With r2SCAN meta-GGA, we obtain for the (110) Mg<sub>4</sub>B<sub>6</sub>O<sub>13</sub> surface (I-43m) (half a layer of B termination above 2 O) a filled surface states above valence top of 0.39 eV and a tensile surface stress averaged over directions of 0.0 N/m.
With r²SCAN+rVV10, we obtain for the triclinic C21H13CdNO4 (1-10) surface (P-1, #2) (outermost layer O (out of O2H), subsurface 2 H, CH, OH (out of O2H) and H) a filled surface states above valence top of 0.58 eV and a tensile surface stress averaged over directions of -0.3 N/m.
With r²SCAN+rVV10, we obtain for the (101) surface of BiInS3 (P21/m) (ending in S over S and In) a filled surface states above valence top of 0.17 eV and a tensile surface stress averaged over directions of -0.4 N/m.
With r2SCAN meta-GGA, we obtain for the (110) Ca<sub>2</sub>V<sub>2</sub>O<sub>9</sub> surface (C2/c) (2 O termination above CaO<sub>2</sub>) a filled surface states above valence top of 0.26 eV, an empty surface states below conduction bottom of 0.19 eV and a tensile surface stress averaged over directions of -0.2 N/m.
Calculations on the (101) CoCs<sub>3</sub>Cl<sub>5</sub> surface (I4/mcm) (half a layer of Cl termination above Cl and Cs) with r²SCAN+U+rVV10 yield a filled surface states above valence top of 0.83 eV, an empty surface states below conduction bottom of 0.13 eV and a tensile surface stress averaged over directions of 0.1 N/m.
Calculations on the (0001) WTiCoO<sub>6</sub> surface (P-31c) (half a layer of Co termination above 3 O) with r²SCAN+U yield a filled surface states above valence top of 0.26 eV and a tensile surface stress averaged over directions of -2.5 N/m.
Calculations on the (10-10) trigonal BiF<sub>3</sub> surface (F termination above BiF, F, F and BiF) with r2SCAN meta-GGA yield a filled surface states above valence top of 0.12 eV, an empty surface states below conduction bottom of 0.39 eV and a tensile surface stress averaged over directions of 0.6 N/m.
With r2SCAN meta-GGA, we obtain for the (111) Hf<sub>3</sub>Gd<sub>4</sub>O<sub>12</sub> surface (P-1) (O termination above O and O) a filled surface states above valence top of 0.30 eV, an empty surface states below conduction bottom of 0.17 eV and a tensile surface stress averaged over directions of 3.1 N/m.
Calculations on the (20-1) surface of Bi3In5S12 (C2/m) (ending in half a plane of In over 2 S) with r2SCAN meta-GGA yield a filled surface states above valence top of 0.47 eV and a tensile surface stress averaged over directions of 0.4 N/m.
Calculations on the (010) MnSiN<sub>2</sub> surface (Pna2<sub>1</sub>) (N termination above MnSi) with r2SCAN meta-GGA yield a filled surface states above valence top of 0.19 eV, an empty surface states below conduction bottom of 0.49 eV and a tensile surface stress averaged over directions of -0.4 N/m.
With r²SCAN+U, we obtain for the (0001) MnSrSeO<sub>6</sub> surface (P312) (half a layer of Sr termination above 3 O) a filled surface states above valence top of 0.21 eV and a tensile surface stress averaged over directions of -1.0 N/m.
Calculations on the (001) surface of Lu2Si2O7 (P21/c) (ending in half a plane of O over Si, O, Lu, O, O, O, Lu, O, Si and 2 O) with r2SCAN meta-GGA yield a filled surface states above valence top of 0.92 eV, an empty surface states below conduction bottom of 0.28 eV and a tensile surface stress averaged over directions of 0.3 N/m.
Calculations on the (110) C<sub>2</sub>H<sub>6</sub>N<sub>4</sub>O<sub>4</sub>PRb surface (Fdd2) (H termination above O (out of O<sub>2</sub>H<sub>2</sub>), N, C (out of CH), H, H (out of CH), H, ON, OH<sub>2</sub> (out of O<sub>2</sub>H<sub>2</sub>), 2 N and O) with r²SCAN+rVV10 yield a filled surface states above valence top of 0.38 eV, an empty surface states below conduction bottom of 0.30 eV and a tensile surface stress averaged over directions of 0.2 N/m.
With r2SCAN meta-GGA, we obtain for the (211) cubic perovskite SrSiO<sub>3</sub> surface (half a layer of O termination above SrSiO) a filled surface states above valence top of 0.16 eV and a tensile surface stress averaged over directions of 0.3 N/m.
With r²SCAN+U, we obtain for the (110) perovskite NiKF<sub>3</sub> surface (Pm-3m) (half a layer of F termination above KNiF) a filled surface states above valence top of 0.42 eV, an empty surface states below conduction bottom of 0.36 eV and a tensile surface stress averaged over directions of 0.2 N/m.
Calculations on the (110) AlF<sub>3</sub> surface (P4/mbm) (2 F (out of 3 F) termination above F (out of 3 F) and Al<sub>2</sub>F<sub>2</sub>) with r2SCAN meta-GGA yield a filled surface states above valence top of 3.86 eV, an empty surface states below conduction bottom of 0.39 eV and a tensile surface stress averaged over directions of 0.9 N/m.
Calculations on the (01-12) CaBa<sub>2</sub>C<sub>6</sub>O<sub>6</sub>N<sub>6</sub> surface (R-3) (O (out of BaO) termination above Ba (out of BaO) and C) with r2SCAN meta-GGA yield a filled surface states above valence top of 0.64 eV and a tensile surface stress averaged over directions of 1.1 N/m.
Calculations on the (11-20) beta-Ba<sub>3</sub>YB<sub>3</sub>O<sub>9</sub> surface (BaO termination above Ba) with r2SCAN meta-GGA yield a filled surface states above valence top of 0.45 eV and a tensile surface stress averaged over directions of 0.8 N/m.
Calculations on the (100) surface of LaCu3Fe4O12 (Im-3) (ending in half a plane of Fe over 2 O) with r²SCAN+U yield a filled surface states above valence top of 0.26 eV, an empty surface states below conduction bottom of 0.42 eV and a tensile surface stress averaged over directions of 0.0 N/m.
Calculations on the (11-2) MgGeP<sub>2</sub>O<sub>8</sub> surface (C2/m) (2 O termination above PO<sub>2</sub>) with r2SCAN meta-GGA yield a filled surface states above valence top of 0.81 eV, an empty surface states below conduction bottom of 0.15 eV and a tensile surface stress averaged over directions of -0.6 N/m.
With r2SCAN meta-GGA, we obtain for the (010) YLiKF<sub>5</sub> surface (P2<sub>1</sub>/c) (Li termination above F, F, K, F, F and F) a filled surface states above valence top of 0.15 eV and a tensile surface stress averaged over directions of -0.3 N/m.
With r²SCAN+U, we obtain for the (110) trirutile-type Ta<sub>2</sub>NiO<sub>6</sub> surface (2 O termination above O) a filled surface states above valence top of 0.67 eV, an empty surface states below conduction bottom of 0.30 eV and a tensile surface stress averaged over directions of 0.6 N/m.
With r²SCAN+rVV10, we obtain for the (10-1) GdNO<sub>5</sub>H<sub>2</sub> surface (P2<sub>1</sub>) (2 O termination above H) a filled surface states above valence top of 0.12 eV and a tensile surface stress averaged over directions of 0.8 N/m.
With r2SCAN meta-GGA, we obtain for the (01-18) surface of Mg3ZnO4 (R-3m) (ending in Mg3ZnO4 over Mg3ZnO4) a filled surface states above valence top of 0.11 eV, an empty surface states below conduction bottom of 0.55 eV and a tensile surface stress averaged over directions of 3.7 N/m.